Calculated properties

1. sodium chromium uranium selenide (Na3Cr3USe8) (No. 166): r2SCAN shifted to the HSE06 gap n$_o$(589 nm) 3.36, real part of the refractive index for E ∥ c at 589 nm 2.59
2. melilite-type Ba$_2$ZnGe$_2$OS$_6$: r²SCAN elastic tensor component C$_{11}$ 77.5 GPa, elastic tensor component C$_{12}$ 35.2 GPa, elastic tensor component C$_{13}$ 28.7 GPa, elastic tensor component C$_{33}$ 73.2 GPa, elastic tensor component C$_{44}$ 19.5 GPa, elastic tensor component C$_{66}$ 23.3 GPa
3. Zr2SnC MAX phase (P63/mmc): r²SCAN electron occupation of the 2p subshell per carbon atom 3.3, normalized first moment of the occupied C 2p projected density of states about E$_F$ -3.50 eV
4. BaPt2GaSn (P4/nmm): r²SCAN absorption cross section per unit volume of a small sphere in water from 400 to 700 nm 26 μm²/μm³, absorption cross section per unit volume of a small sphere in water from 700 to 1350 nm 6.0 μm²/μm³
5. Cs$_2$RbCrOF$_5$ (Fmm2, orthorhombic): r2SCAN+U shifted to the HSE06 gap calculated onset–gap separation (E$_{onset}$ − E$_{gap}$) 0.18 eV, photon energy at which the direct absorption coefficient reaches 10 μm⁻¹ 4.87 eV, direct optical absorption coefficient α at λ = 589 nm 0.00 per μm, ideal solar cell efficiency for a 0.5 μm thick absorber with direct absorption only 2.5 %
6. Ba$_4$NiAu (C2/c, monoclinic): r²SCAN EFG tensor eigenvalue V$_{zz}$ for Ni -5.86 ×10²¹ V/m², asymmetry parameter of the electric field gradient at Ni 0.56, absolute value of the nuclear quadrupole coupling constant of nickel 23.0 MHz, highest zero-field quadrupole resonance frequency of the Ni nuclei 12.1 MHz
7. CaLa$_2$SbN (P4/mmm, tetragonal): r2SCAN+rVV10 electron occupation of the 5p subshell per antimony atom 3.9, normalized first moment of the occupied Sb 5p projected density of states about E$_F$ -3.17 eV, electron occupation of the 2p subshell per nitrogen atom 4.1, normalized first moment of the occupied N 2p projected density of states about E$_F$ -3.43 eV
8. KMo(BO$_3$)$_2$ (R$\bar{3}$, rhombohedral): r2SCAN+U net magnetization 0.00 Bohr magnetons per atom
9. CoPt4 (I4/m): r²SCAN ρλ along the worst axis 10.0 ×10⁻¹⁶ Ω m², current spin polarisation P -4 %
10. C$_4$H$_{12}$AgCsN$_2$O$_8$S$_4$ (C2/c, monoclinic): r2SCAN+rVV10 heat of formation -0.62 eV atom⁻¹
11. Dy6Co2Ga (Immm): r²SCAN (remark: metallic, and in good metals electrons carry most of the heat) bulk-to-shear modulus ratio 1.91, longitudinal sound velocity 3.28 km s⁻¹, speed of sound (transverse waves) 1.82 km s⁻¹, Debye sound velocity v$_D$ 2.03 km s⁻¹, Debye temperature T$_D$ 209 K, minimum phonon thermal conductivity 0.46 W/(m·K)
12. LaIrIn$_5$ (P4/mmm, tetragonal): r²SCAN unscreened intraband plasma energy 4.73 eV, minimum unscreened ħω_p over polarizations 4.04 eV, first (lowest) plasmon energy 12.24 eV, LSPR quality factor −ε′/ε″ (λ = 633 nm) 0.06, solar absorptivity of the opaque material 40 %, VLT (10 nm film) 21 %
13. Ba$_3$Sr$_6$Zn (P$\bar{3}$m1, trigonal): r²SCAN N_5d(E$_F$) of Ba in states/(eV·Ba atom) 0.70, N_4d(E$_F$) of Sr in states/(eV·Sr atom) 0.47, N_3d(E$_F$) of Zn in states/(eV·Zn atom) 0.003
14. MnSn$_3$S$_6$ (P2$_1$/m, monoclinic): r²SCAN heat of formation -0.56 eV atom⁻¹
15. Y$_3$RuPt$_2$ (Cmmm, orthorhombic): r²SCAN ε$_1$ at 633 nm -5.2, imaginary part of the dielectric constant at a wavelength of 633 nm 13
16. ZrTi$_5$C$_3$ (C2/m, monoclinic): r²SCAN absorption cross section per unit volume of a small sphere in water from 400 to 700 nm 14 μm²/μm³, absorption cross section per unit volume of a small sphere in water from 700 to 1350 nm 7.4 μm²/μm³